| Formula | Symmetry | Case | Theory | Remark | Result |
|---|---|---|---|---|---|
| HgS₂Zn | R3̄m | in the CdZnS₂ lattice | DFT-PBE | - | avg. NN distance r_NN 2.604 Å; mean distance between the mercury site and the 6 closest atoms 2.760 Å |
| FeNi5O6 | C2/m | +2% biaxial strain in the (001) plane, other dimensions held | DFT-PBE | not the ground state | avg. NN distance r_NN 2.116 Å; minimum first-shell distance around Fe 2.087 Å; maximum distance from Fe to its first-shell neighbors 2.176 Å |
| BaF₈PbSn₂ | - | 2D slab, +1.5% in-plane biaxial strain | DFT-PBE | - | avg. NN distance r_NN 2.252 Å; distance between the outermost atomic planes 6.491 Å; minimum first-shell distance around Sn 2.048 Å; maximum distance from Sn to its first-shell neighbors 2.305 Å |
| PbZnSSe | P3m1 | +1.5% uniaxial strain along [1-100], other dimensions held | PBE+D3(BJ) | - | avg. NN distance r_NN 2.559 Å; minimum first-shell distance around Se 2.767 Å; maximum distance from Se to its first-shell neighbors 2.815 Å |
| Ce3Tl | Pm-3m | +3% biaxial strain in the (001) plane, other dimensions held | DFT-PBEsol | - | avg. NN distance r_NN 3.381 Å; minimum first-shell distance around Tl 3.381 Å; maximum distance from Tl to its first-shell neighbors 3.430 Å |
| CNNbW | P6̄m2 | in the HfNbCN lattice | DFT-PBEsol | - | avg. NN distance r_NN 2.145 Å; mean distance between the tungsten site and the 5 closest atoms 2.172 Å |
| Cu₅Ni | R3̄m | in the PtCu₅ lattice | DFT-PBE | - | avg. NN distance r_NN 2.447 Å; mean distance between the nickel site and the 8 closest atoms 2.450 Å |
| Sb₂SnTe₄ | R3̄m | (0001)-plane biaxial strain: +1.6%, cell clamped out of plane | rev-vdW-DF2 | - | avg. NN distance r_NN 3.107 Å; minimum first-shell distance around Te 3.051 Å; maximum distance from Te to its first-shell neighbors 3.228 Å |
| NbZr3Si4 | Pmmm | on the lattice of NbTi3Si4 | DFT-PBE | - | avg. NN distance r_NN 2.602 Å; mean distance between the zirconium site and the 12 closest atoms 2.787 Å |
| AlPN2 | P3m1 | on the lattice of AlBN2 | PBE+D3(BJ) | - | avg. NN distance r_NN 1.765 Å; mean distance between the phosphorus site and the 3 closest atoms 1.830 Å |
| O₃PbRb₂ | Cmc2₁ | in the Cs₂PbO₃ lattice | DFT-PBE | - | avg. NN distance r_NN 2.427 Å; mean distance between the rubidium site and the 6 closest atoms 3.146 Å |
| NSc | P6₃/mmc | (0001)-plane biaxial strain: +1.5%, cell clamped out of plane | DFT (LDA) | - | avg. NN distance r_NN 2.145 Å; minimum first-shell distance around Sc 2.145 Å; maximum distance from Sc to its first-shell neighbors 2.207 Å |
| Ga2PSb | P3m1 | on the lattice of Ga2AsSb | DFT-PBE | - | avg. NN distance r_NN 2.518 Å; mean distance between the phosphorus site and the 4 closest atoms 2.520 Å |
| MoS₂Se₂Ta | P6̄m2 | shear strain of +1.5% between the [112̄0] and [11̄00] directions | PBE+D3(BJ) | - | avg. NN distance r_NN 2.491 Å; minimum first-shell distance around Mo 2.523 Å; maximum distance from Mo to its first-shell neighbors 2.534 Å |
| KNaSe | F4̄3m | in the RbNaSe lattice | DFT-r2SCAN | - | avg. NN distance r_NN 3.269 Å; mean distance between the potassium site and the 4 closest atoms 3.269 Å |
| GaNaO₂ | P3m1 | in the CuGaO₂ lattice | DFT (LDA) | - | avg. NN distance r_NN 1.833 Å; mean distance between the sodium site and the 4 closest atoms 2.038 Å |